Computed values

Calculations on a phosphorus-for-zinc substitution in wurtzite ZnO (q = +3) with DFT-r2SCAN (remark: such values missed their lab check, which had only other elements) yield an initial-state Zn 2p binding-energy shift from the perfect crystal (mean over 10 atoms 3.3 Å from the defect's centre) of 1.59 eV.